First-principles data

Formula  Symmetry  System  Functional  Result
Rh-Ga compound Rh2Ga5  P-1, #2  neutral B interstitial defect, 28-atom cell  MGGAC  density of states within about 0.4 eV of the Fermi level 0.252 states/eV per atom
strontium calcium palladium antimonide Sr2CaPd4Sb3  P-4m2, #115  neutral vacancy on the Pd sublattice (site 3 of 3), 30-atom cell  HSE  density of states within about 0.4 eV of the Fermi level 0.359 states/eV per atom
CrPdAs  P-62m  P substituting for As (next to 6 Cr and 3 Pd), 11.1% P  HSE  density of states within about 0.4 eV of the Fermi level 0.176 states/eV per atom; spin polarisation near the Fermi level 11.54 %; net spin moment of the cell 29.04 μB; largest spin moment on one atom 3.431 μB
ZrCo4Au  F-43m  -  AM05  density of states within about 0.4 eV of the Fermi level 1.306 states/eV per atom; spin polarisation near the Fermi level -66.53 %; largest spin moment on one atom 1.349 μB